DFT results

bare amorphous InGaZnO4, surface Zn atom (bonded to 3 O, and to S of the adsorbate; 1.5 Å below the adsorbate-free surface's top heavy atom; one of 2 alike) beside reacted EtSH (split into C2H5S (on Zn) and H (on O)), coverage 0.86 per nm²
functional: r2SCAN+rVV10
remark: one small patch, and a learned potential made the glass; other products may be lower
shortest bond length Zn-O: 1.91 Å
longest bond length Zn-O: 2.06 Å
bond length Zn-S (to the adsorbate): 2.31 Å

hydroxylated (0001) slab of wurtzite ZnO (bridging OH: 5.6 nm⁻²), surface Zn atom (bonded to 3 O, and to N of the adsorbate; 0.7 Å below the adsorbate-free surface's top heavy atom) beside the adsorbed product of the step O-H* + Hf(NMe2)4 → O-Hf(NMe2)3* + HNMe2, 0.92 nm⁻² coverage
functional: r2SCAN+rVV10
remark: the slab has an unscreened polarization field; the product may have lower forms
shortest bond length Zn-O: 2.11 Å
longest bond length Zn-O: 2.23 Å
bond length Zn-N (to the adsorbate): 2.20 Å

α-cristobalite SiO2(101) surface with 4.9 single silanol groups per nm², Zn atom (in C2H7HfO3Zn; bonded to 2 O and C) of the adsorbed product of the step Hf-O-H* + ZnEt2 → Hf-O-ZnEt* + C2H6 (earlier: HfCl4 binds at O-H and loses Cl as HCl, then H2O replaces the grafted group's Cl with OH, releasing HCl (three times)), 0.61 nm⁻² coverage
functional: r2SCAN+rVV10
remark: the product may have lower forms
shortest bond length Zn-O: 1.86 Å
longest bond length Zn-O: 2.27 Å
bond length Zn-C: 1.92 Å
height above the adsorbate-free surface's top heavy atom: 1.9 Å